Simulation summary

crystal; space group; system; functional; ΔEf [eV]
orthorhombic ordered TiGa0.5Al0.5; Cmmm, No. 65; v(Ga)[0], 32-atom cell, from the pure elements; LDA; 2.9
tetragonal ordered Hf0.75Zr0.25O2; P-4m2, No. 115; v(Zr)[0], 48-atom cell, from the pure elements; GGA-PBEsol; 16.6